First-principles data

According to rev-vdW-DF2, the reaction 2 Co(CO)4(g) + 1/2 Si2Cl6(g) + 3/2 H2(g) → Co2Si(s) + 8 CO(g) + 3 HCl(g) (remark: this method missed its lab check, putting depositions too far uphill) has an electronic energy of reaction of 5.56 eV, a ΔG at 200 °C with each gas at 1 bar of 0.69 eV, a ΔG at 300 °C with each gas at 1 bar of -0.24 eV and a ΔG at 400 °C with each gas at 1 bar of -1.16 eV.